Compound	Case	Theory	Remark	Initial-state Ga 1s binding-energy shift (relative to its element's mean in the defect-free film) [eV]	Initial-state Ga 1s binding-energy shift (relative to the same atom without the defect) [eV]
amorphous In-Ga-Zn oxide (In:Ga:Zn = 2:1:1)	Ga atom (bonded to 5 O; 3.08 Å from the defect) at an O vacancy holding one H (charge +1; as H on metal; the missing O was bonded to 3 In; nearest metals In at 1.9 Å, In at 2.1 Å, In at 2.3 Å, In at 3.1 Å and Ga at 3.3 Å)	r2SCAN meta-GGA	not checked against measurements; a learned potential made the glass; without the cell's charged background, about 0.2 eV higher per unit of positive charge; with the core hole its sign may differ	0.39	0.20